Calculated properties

According to SG4, stannite Cu2CdGeS4(100) (8.2-Å-thick slab) (remark: doubtful: it includes the strain energy of another functional's geometry) has a surface energy of 0.79 J/m2.

According to SevenNet-0 (machine-learned potential), K2NiF4-type Sr2RuO4(001) (12.7-Å-thick slab) has a surface energy of 0.60 J/m2.